At the PBE0-D3(BJ)/SMD//B3LYP-D4 level, silicon–carbon bond rupture by HF together with a second HF in water for the Si(OH)2F–CH3 cluster representing a low-k organosilicate (3 further explicit waters, etchant at 1 mol/L, its parts already together, associative path) (remark: this method missed its lab check) shows a relative Gibbs energy of the post-reaction complex (25 °C, separated reactants as zero) of -70.7 kJ/mol.

According to r²SCAN-D4/SMD//B3LYP-D4, the H3O⁺-promoted hydrolysis of the Si–N bond of the Si3N4 model cluster Si(NH2)3-NH2 in water (4 further explicit waters, etchant at 1 mol/L, associative path) (remark: this method missed its lab check) has a relative Gibbs energy of the post-reaction complex (25 °C, separated reactants as zero) of -143.6 kJ/mol.

According to r²SCAN-D4/SMD//B3LYP-D4, the aqueous cleavage of the Si-O bond of SiF3-OSiH3 (a cluster model of SiO2) by F⁻ (6 further explicit waters, etchant at 1 mol/L, associative path) (remark: this method missed its lab check) has a relative Gibbs energy of the post-reaction complex (25 °C, separated reactants as zero) of -34.2 kJ/mol.

According to ωB97M-V/C-PCM//B3LYP-D4, the aqueous cleavage of the Si-O bond of Si(OH)3-OH by H3PO4 (2 further explicit waters, etchant at 1 mol/L, associative path) (remark: this method missed its lab check) has a relative Gibbs energy of the post-reaction complex (25 °C, separated reactants as zero) of 2.6 kJ/mol.

According to PBE0-D3(BJ)/SMD//B3LYP-D4, the scission by HF(aq) with H3PO4(aq) of the Si–N bond in the Si(NHSiH3)2(NH2)-NHSiH3 cluster model of SiN_x (3 further explicit waters, etchant at 1 mol/L, its parts already together, associative path) (remark: this method missed its lab check) has a relative Gibbs energy of the post-reaction complex (25 °C, separated reactants as zero) of -86.3 kJ/mol.

At the ωB97M-V/SMD//B3LYP-D4 level, Zr-O bond breaking by HF(aq) plus H3O⁺(aq) in ZrO2 modeled as a Zr(OH)2F-OZr(OH)3 cluster (3 further explicit waters, etchant at 1 mol/L, its parts already together, a path on which the metal first binds the new group) (remark: this method missed its lab check; includes the metal's uptake of water; the metal may hold too few waters; forms with a further bridge, which can be much lower, were left out) shows a relative Gibbs energy of the post-reaction complex (25 °C, separated reactants as zero) of -164.7 kJ/mol.

At the ωB97M-V/SMD//B3LYP-D4 level, the cleavage of the In–As bond by HF in water for the In(OH)2(H2O)-AsH2 cluster model of InAs (2 further explicit waters, etchant at 1 mol/L, a path on which the metal first binds the new group) (remark: this method missed its lab check; includes the metal's uptake of water; the metal may hold too few waters) shows a relative Gibbs energy of the post-reaction complex (25 °C, separated reactants as zero) of 14.0 kJ/mol.

According to LC-ωPBE-D3(BJ)/SMD//B3LYP-D4, the aqueous cleavage of the Si-B bond of SiF3-BH3⁻ (a cluster model of boron-doped silicon) by water (3 further explicit waters, in pure water, associative path) (remark: this method missed its lab check) has a relative Gibbs energy of the post-reaction complex (25 °C, separated reactants as zero) of -30.1 kJ/mol.

According to PBE0-D3(BJ)/SMD//B3LYP-D4, Si-O bond breaking by H3PO4 + H3O⁺ (aqueous, SiO_xN_y cluster model Si(NH2)(OH)2-OSiH3) (3 further explicit waters, etchant at 1 mol/L, its parts already together, associative path) (remark: this method missed its lab check) has a relative Gibbs energy of the post-reaction complex (25 °C, separated reactants as zero) of -5.0 kJ/mol.

At the ωB97M-V/SMD//B3LYP-D4 level, the rupture of the Si–N linkage of Si(OH)2F-NHSiH3, a molecular model of silicon nitride, by F⁻ together with NH4⁺ in aqueous medium (3 further explicit waters, etchant at 1 mol/L, its parts already together, associative path) (remark: this method missed its lab check) shows a relative Gibbs energy of the post-reaction complex (25 °C, separated reactants as zero) of -26.3 kJ/mol.

At the PBE0-D3(BJ)/SMD//B3LYP-D4 level, the aqueous cleavage of the Si-Sb bond of SiF3-SbH2 (a cluster model of antimony-doped silicon) by HF (3 further explicit waters, etchant at 1 mol/L, associative path) (remark: this method missed its lab check) shows a relative Gibbs energy of the post-reaction complex (25 °C, separated reactants as zero) of -56.2 kJ/mol.

At the LC-ωPBE-D3(BJ)/SMD//B3LYP-D4 level, the aqueous reaction Si(OH)F2-NHSiH3 + H2PO4⁻ (Si–N scission, SiN_x cluster model) (3 further explicit waters, etchant at 1 mol/L, associative path) (remark: this method missed its lab check) shows a relative Gibbs energy of the post-reaction complex (25 °C, separated reactants as zero) of -27.1 kJ/mol.

At the ωB97M-V/SMD//B3LYP-D4 level, the breaking of the Hf-O bond in a cluster model of HfO2, Hf(OH)3-OHf(OH)3, on reaction with F⁻ in the aqueous phase (2 further explicit waters, etchant at 1 mol/L, a path on which the metal first binds the new group) (remark: this method missed its lab check; includes the metal's uptake of water; the metal may hold too few waters; forms with a further bridge, which can be much lower, were left out) shows a relative Gibbs energy of the post-reaction complex (25 °C, separated reactants as zero) of -65.4 kJ/mol.

At the PBE0-D3(BJ)/SMD//B3LYP-D4 level, the aqueous cleavage of the Sn-O bond of Sn(OH)F2-OSn(OH)3 (a cluster model of SnO2) by HF2⁻ (3 further explicit waters, etchant at 1 mol/L, a path on which the metal first binds the new group) (remark: this method missed its lab check; includes the metal's uptake of water; the metal may hold too few waters; forms with a further bridge, which can be much lower, were left out) shows a relative Gibbs energy of the post-reaction complex (25 °C, separated reactants as zero) of -157.4 kJ/mol.

At the LC-ωPBE-D3(BJ)/SMD//B3LYP-D4 level, the aqueous cleavage of the Ti-N bond of Ti(OH)3-NHTi(OH)3 (a cluster model of the oxidised surface of a nitride of Ti) by oxalic acid (3 further explicit waters, etchant at 1 mol/L, a path on which the metal first binds the new group) (remark: this method missed its lab check; includes the metal's uptake of water; the metal may hold too few waters; forms with a further bridge, which can be much lower, were left out) shows a relative Gibbs energy of the post-reaction complex (25 °C, separated reactants as zero) of -158.4 kJ/mol.

At the LC-ωPBE-D3(BJ)/SMD//B3LYP-D4 level, the aqueous cleavage of the Si-N bond of the silicon oxynitride cluster model Si(OSiH3)(NH2)2-NHSiH3 by two HF (3 further explicit waters, etchant at 1 mol/L, its parts already together, associative path) (remark: this method missed its lab check) shows a relative Gibbs energy of the post-reaction complex (25 °C, separated reactants as zero) of -133.9 kJ/mol.

At the ωB97M-V/SMD//B3LYP-D4 level, aqueous etching of the Si-C bond of Si(OH)F2-CH2SiH3, a cluster model of SiC or SiCO, by a pair of HF molecules (3 further explicit waters, etchant at 1 mol/L, its parts already together, associative path) (remark: this method missed its lab check) shows a relative Gibbs energy of the post-reaction complex (25 °C, separated reactants as zero) of -89.6 kJ/mol.